crystal; symmetry; case; functional; remark; result
aqueous H2O2 oxidation, with HF participating, of the Ge–Si bond in a cluster mimicking SiGe (GeH3-SiH3); -; multi-step oxidation pathway, 3 extra explicit waters, 1 mol L⁻¹ pre-associated etchant; r2SCAN-D4/SMD//B3LYP-D4; this method missed its lab check; "complexation free energy at 25 °C (reactant complex minus separated reactants) 24.6 kJ/mol; Gibbs free energy of the intermediate (bond intact) relative to the separated reactants at 25 °C 94.8 kJ/mol; Gibbs energy of the second transition state relative to the separated reactants (Ge-O forms, Ge-Si breaks, O-O breaks and 2 H transfers, 25 °C) 86.4 kJ/mol; Gibbs free energy of the product complex relative to the separated reactants at 25 °C -402.8 kJ/mol"
amorphous oxide of Ga and Zn in the atomic ratio 1:5; -; "O atom (bonded to 3 Ga; 3.79 Å from the defect) at interstitial H (charge -1; as a hydroxyl; nearest metals Zn at 2.4 Å, Ga at 2.4 Å, Zn at 2.5 Å, Zn at 2.7 Å and Zn at 2.7 Å)"; r2SCAN; "such values missed their lab check; a learned potential made the glass; metals trap two of the electrons, and in HSE06 such forms are almost never as stable as charge +1; includes a lasting rearrangement of the glass"; "¹⁷O C_Q 5.29 MHz; asymmetry parameter of the nuclear quadrupole interaction 0.33"
β-silicon nitride; -; Si-site P, charge state -3, off-site P (interstitial–vacancy-like), free-carrier scattering neglected, defect concentration 1×10²⁰ cm⁻³, directionally averaged; r2SCAN + T-matrix and Boltzmann transport; "this method missed its lab check on dopants that give free carriers; the defect's scattering is probably a little low; may not be converged in the phonon mesh; this method makes the pure crystal's conductivity far too high"; lattice thermal conductivity κL at 300 K including only the force-constant perturbation of the defect 85.7 W/m·K
ligand-exchange equilibrium [Ti(C5H7O2)(OH)(H2O)3]²⁺ + C5H8O2 ⇌ [Ti(C5H7O2)2(H2O)2]²⁺ + 2 H2O in water; -; ligand, in any protonation state: acetylacetonate; ωB97M-V/SMD//B3LYP-D4 with no outer waters; not checked against measurements, and ωB97M-V/SMD's mean absolute error on binding constants is 9.3 log units; "log K value for the reaction at 25 °C 1.0; ΔrG⦵(25 °C) -5.5 kJ/mol"
gas-phase insertion Ti(CH3)2Cp2 + SiF2 → Ti(SiF2CH3)(CH3)Cp2; -; -; transition-state theory with Eckart tunneling on PBE0-D3(BJ)//ωB97X-D3(BJ); "the same calculation in ωB97M-V missed its lab check on rates; may be far slower at low pressure"; "log₁₀[k∞(100 °C)/(cm³ molec⁻¹ s⁻¹)] -14.8; log₁₀[k∞(200 °C)/(cm³ molec⁻¹ s⁻¹)] -14.9; log₁₀[k∞(300 °C)/(cm³ molec⁻¹ s⁻¹)] -15.0; log₁₀[k∞(400 °C)/(cm³ molec⁻¹ s⁻¹)] -15.0"
unmodified tungsten (110); -; ordered monolayer of the carboxylic acid C11H5F17O2 (R-COOH → RCOO* + ½ H2, R = 1H,1H,2H,2H-perfluorodecyl), 2.36 molecules per square nanometre, with 1 in the computational cell; optB88-vdW on rev-vdW-DF2 geometries; "this kind of calculation missed its lab check; such changes were mostly too negative; noisy by about 0.05 eV; a carboxylate has bent over, and binds through its carbon too"; Φ_coated − Φ_uncoated -0.05 eV
(0001)-cut slab of B4 (wurtzite, P63mc) GaN with 6 cationic layers and vacuum on both sides; -; 2×2 cell (35 Å²), adsorbed ion pairs at 2 per cell, Cl⁻ on the positive face, H⁺ on the negative face; r2SCAN on r2SCAN+rVV10 geometries; "not checked against measurements; unsure, as the film's gap is nearly or fully closed in r2SCAN+rVV10; sensitive to the arrangement of H"; vacuum level (VL) offset of the +P face with respect to the −P face -1.21 eV
amorphous phase of In-Ga-Zn-O with 3:1:1 cation stoichiometry; -; "O atom (neighbours Ga at 1.84 Å (which has 3 O), In at 2.10 Å (6 O), In at 2.17 Å (5 O); 3.07 Å from the defect) at an O vacancy with one H 2.9 Å away (charge 0; as H on metal; the missing O was bonded to 2 In, 1 Ga and 1 Zn; the metals nearest to the vacant site are Ga at 1.6 Å, In at 2.2 Å, In at 2.3 Å, Zn at 2.4 Å and Ga at 3.2 Å)"; LAK on r2SCAN geometries; "a learned potential made the glass; the structure isn't a minimum in HSE06; it may ionize in a larger cell; this form is never the stable one in HSE06"; "local s spin magnetization inside the PAW sphere 0.005 electrons; np↑ − np↓ within the atomic PAW sphere 0.054 electrons"
single manganese adatom at a close-packed step of Pt(100); -; -; transition-state theory on PBEsol with r2SCAN+rVV10's prefactor; the same calculation in r2SCAN+rVV10 missed its lab check on barriers; "step-edge diffusion hop rate per path along the lower side of the step at 25 °C 49 s⁻¹; step-edge diffusion hop rate per path along the lower side of the step at 100 °C 7900 s⁻¹; step-edge diffusion hop rate per path along the lower side of the step at 250 °C 2.6e+06 s⁻¹; step-edge diffusion hop rate per path along the lower side of the step at 400 °C 6.4e+07 s⁻¹"
m-hafnium oxide; -; oxygen divacancy, on O bonded to 3 Hf at 2.08 Å on average and O bonded to 3 Hf at 2.08 Å on average, magnetization 1 μB per cell at charge +3 and 0 μB per cell at charge +2; HSE06; "the pair isn't bound at some charges; such values missed their lab check"; emission bandwidth at 0 K for electron capture by a center of charge +3 0.45 eV
2H-tungsten diselenide; P6_3/mmc, hexagonal; Se-site N next to Se-site P, 2H polytype, at the measured lattice, charge 0, C1 symmetry, local vibrational mode: the highest of 7; PBEsol; -; harmonic vibrational frequency 608 cm^-1
zinc-blende GaAs; F-43m; Sn on As's site, net spin 1 μB at charge 0 and 0 μB at charge -1; HSE06; such barriers missed their lab check, and real ones can be far lower; classical barrier for electron capture at charge state 0 (configuration-coordinate diagram) 0.78 eV
Mo(110) (clean surface); -; "surface Mo atom (bonded to 10 Mo, and to Se of the adsorbate; 0.1 Å above the adsorbate-free surface's top heavy atom; one of 2 alike) beside intact adsorbed H2Se, surface coverage 0.89 nm⁻²"; RPBE ΔSCF on r2SCAN+rVV10 geometries; "its lab check passed, but had no case like this; at best metastable, as a reacted form is lower"; "EB(Mo 3d5/2) (EF = 0, calibrated to one experimental line) 227.70 eV; Mo 3d5/2 binding energy shift relative to the substrate peak -0.20 eV"
amorphous phase of GeSe; -; reaction Ge-Se + H2O → Ge-OH + H-Se of one molecule with one Ge-Se bond, local geometry of one site selected for a low transition state: Ge–Se 2.52 Å, Ge–Se–Ge 89°, 3 Se nearest neighbours at the attacked Ge, 2 Ge at the leaving Se; r2SCAN+rVV10; "a learned potential made the glass; the attacked bond doesn't fully break"; zero-point vibrational energy correction to the reaction energy (isolated molecule and bare glass as reactants) -0.02 eV
HfSiO4; I41/amd; Al on Si's site next to interstitial H, charge -1, spin 1/2, about C1 symmetry, nucleus: H with 4 O at 1.90 to 2.13 Å, 1 Al at 1.93 Å and 1 Si at 1.95 Å, part of the defect and with the most spin; PBEsol on HSE06 geometries; this charge is never the stable one; "isotropic hyperfine constant a of the ¹H nucleus 1074 MHz; axial component b of the ¹H hyperfine tensor (with A∥ = a + 2b) -5.83 MHz; net unpaired spin inside the atomic Voronoi polyhedron 0.548 electrons"
AlN (aluminum nitride); -; N-site C next to Al-site Ti, q = 0, C3v; r2SCAN; -; "carbon–titanium bond distance in the defect center 1.901 Å; net spin magnetic moment 0 μB"
amorphous In-Zn oxide (In:Zn = 2:1); -; "O atom (bonded to 1 In and 3 Zn; 3.11 Å from the defect) at an O vacancy (charge +2; the missing O was bonded to 1 In and 3 Zn; nearest metals Zn at 1.9 Å, Zn at 2.3 Å, Zn at 2.4 Å, In at 2.5 Å and In at 3.3 Å)"; HSE06 on r2SCAN geometries; "such values missed their lab check; a learned potential made the glass"; ¹⁷O C_Q 2.77 MHz
GaSb (F-43m) with Zn on 3.12% of the Ga sites (5.5×10²⁰ cm⁻³); -; periodic array of neutral dopants, at the undoped r2SCAN+rVV10 lattice, no spin-orbit coupling; r2SCAN; not checked against measurements; Ω_cell × rms hole–dopant matrix element Mkk′ for k and k′ 0.52 Å⁻¹ apart at 0.30 eV from the band edge 44 eV Å³
excess Al atom in non-crystalline La2Hf2O7; -; defect charge +3, ensemble average over cells; RPA on r2SCAN's orbitals; "not checked against measurements; a learned potential made the glass; a lower path may be missing; from 1 of 2 cells"; correction to the r2SCAN barrier for migrating 10 Å from the lowest-energy site 0.12 eV
NO on CH3/Ru(0001) at a precoverage of 5.9 CH3/nm²; -; lateral cell area: 1.02 nm²; optB88-vdW//rev-vdW-DF2; the same calculation in rev-vdW-DF2 missed its lab check on clean surfaces; "E_ads (negative if bound) -2.85 eV; ΔE_ads relative to the clean surface (positive = weaker adsorption) -0.05 eV"
HfZrO4 (HZO); Pc, monoclinic; Hf-site Al next to Zr-site Y, polar orthorhombic phase, Hf and Zr in alternate (001) planes, charge -1, spin 1/2, about C1 symmetry, nucleus: O with 1 Al at 1.98 Å, 1 Hf at 2.05 Å and 1 Zr at 2.21 Å, 2.47 Å from the atom with the most spin; r2SCAN on HSE06 geometries; "this charge is never the stable one; in a test radical the isotropic part was over 25% off the all-electron value"; "¹⁷O isotropic hyperfine coupling constant -30.1 MHz; electron–nuclear dipolar coupling constant T for ¹⁷O (A∥ = A_iso + 2T) -22.6 MHz"
alpha-alumina; -; Al-site Li, net spin moment: 0 μB for charge 0, 1 μB for charge -1; r2SCAN; "the spin is unsure; less sure for a partly filled level"; "total mass-weighted distortion ΔQ (0/-1) 4.93 amu^½ Å; maximum ionic displacement between the 0 and -1 charge states 0.84 Å"
CH2OH on F-precovered Rh(111) (11.9 F/nm²); -; lateral cell area: 1.01 nm²; RPBE//rev-vdW-DF2; "the same calculation in rev-vdW-DF2 missed its lab check on clean surfaces; includes a transfer of charge that depends on the cell, and is probably overstated; it binds differently on the clean surface"; ΔE_ads relative to the clean surface (positive = weaker adsorption) -1.14 eV
uncoated beta-Ga2O3(010); -; ordered monolayer of the phosphonic acid C8H19O3P (R-PO(OH)2 → RPO3H* + H*, R = octyl, H* on a surface anion), 2.91 molecules per square nanometre, with 2 in the computational cell; r2SCAN+rVV10 on rev-vdW-DF2 geometries; "this kind of calculation missed its lab check; such changes were mostly too negative; protons moved, so the layer isn't quite the equation's product; includes a rearrangement of the surface"; work function shift ΔΦ on coating (vacuum-level step, excluding band bending) -1.04 eV
gas-phase ligand exchange Cu(acac)2 + SiCl4 → Cu(acac)Cl + SiCl3OC(CH3)(CHC(CH3)(O)); -; acac: acetylacetonate; transition-state theory with Eckart tunneling on r2SCAN-D4//ωB97X-D3(BJ); not checked against measurements; "log₁₀[k∞(100 °C)/(cm³ molec⁻¹ s⁻¹)] -22.9; log₁₀[k∞(200 °C)/(cm³ molec⁻¹ s⁻¹)] -21.4; log₁₀[k∞(300 °C)/(cm³ molec⁻¹ s⁻¹)] -20.4; log₁₀[k∞(400 °C)/(cm³ molec⁻¹ s⁻¹)] -19.6"
substitutional F on the O site in amorphous In-Zn-O (In:Zn = 1:2); -; O site, d(O–Zn) = 1.95, 1.98 Å and d(O–In) = 2.17, 2.28 Å in the pristine structure; r2SCAN; "a learned potential made the glass; not checked against measurements; one site in one model; may include the glass's own relaxation"; Fermi level, counted upwards from the conduction band minimum, at which the ion takes two electrons and parts into a neutral O vacancy and a distant ion (charge +1) 1.10 eV
hexagonal boron nitride; -; B-site Be next to B-site C, at the measured lattice, charge 0, atom: N with 1 C at 1.33 Å, 1 B at 1.46 Å and 1 Be at 1.59 Å, 1.3 Å from the defect; r2SCAN; -; "ground-state Bader charge of N -1.83 e; Bader charge difference Δq of N (defective minus pristine crystal) 0.39 e"
the aqueous equilibrium [Cu(C6H5N3)(H2O)2]⁺ + C6H5N3 ⇌ [Cu(C6H5N3)2(H2O)2]⁺; -; ligand, in any protonation state: benzotriazole; ωB97M-V/SMD//B3LYP-D4 with 12 explicit outer waters; "this method missed its lab check; the method's mean absolute error on like measurements is 2.5 log units"; "log K for binding at 25 °C 3.1; ΔrG⦵(25 °C) -17.5 kJ/mol"
GaP (gallium phosphide); -; Ga-site Si next to a vacancy on the Ga sublattice, charge -1, spin 1/2, about C1 symmetry, nucleus: P with 4 Ga at 2.36 to 2.40 Å, 3.84 Å from the atom with the most spin; r2SCAN on HSE06 geometries; the isotropic part lacks core polarization; "isotropic ³¹P hyperfine coupling constant 50.3 MHz; b(³¹P) (A∥ = a + 2b) 17.6 MHz"
an N dangling bond (backed by two Si) with added H near the interface of Si3N4 on Si(001); -; 0.1 Å into the amorphous Si3N4 from interface 2; HISS; "one site in one model; shallow levels aren't counted; a lower structure may be missing"; stable charge state throughout the Si band gap 0.00 e
gas-phase abstraction Ni(EtCp)2 + F → Ni(cyclo[C(CHCH3)CHCHCHCH])(EtCp) + HF; -; -; ωB97X-D3(BJ); -; "Hirshfeld charge of Ni in the first product 0.18 e; d(F–H) of the new bond in the second product 0.93 Å; Mayer bond order of the new F-H bond in the second product 0.97; q(F) (Hirshfeld, second product) -0.22 e"
hexagonal TaN (tantalum nitride); P-62m, hexagonal; P at a vacancy trap on the Ta sublattice, minimum-energy V_Ta site, P neighbors: 3 N; PBEsol on rescaled r2SCAN geometries; "not checked against measurements; the small cell strains the interstitial, raising its energy; includes the vacancy's move to another kind of site"; "interstitial P–vacancy binding energy without zero-point correction (positive = attractive) 4.20 eV; Eb(P–vacancy) for interstitial P (positive = bound, incl. r²SCAN ZPE) 4.22 eV"